rev-vdW-DF2 run on SiH₂Cl₂ on Si-terminated tetragonal WSi₂(112) with 6.4 preadsorbed Br atoms per nm², lateral cell area: 1.24 nm² (remark: this method missed its lab check on clean surfaces; the surface itself rearranges; an adsorbed state may be short-lived; the layer has a lower arrangement that the search missed) finished: adsorption energy (negative if bound) = -0.36 eV, change in adsorption energy from the clean surface (positive if weaker) = 0.02 eV
r2SCAN+rVV10//rev-vdW-DF2 run on AlH3(N(CH3)3) adsorbed on Al-terminated γ-TiAl(110) precovered with 7.3 Br per nm², 1.37 nm² cell (remark: the same calculation in rev-vdW-DF2 missed its lab check on clean surfaces; the surface itself rearranges; the layer rearranges into a lower form than its reference; an adsorbed state may be short-lived; it may split as it lands; the layer has a lower arrangement that the search missed; may include a further rebuilding of the surface; the slab's lower magnetic state isn't used) finished: adsorption energy (negative if bound) = -2.26 eV, change in adsorption energy from the clean surface (positive if weaker) = -0.09 eV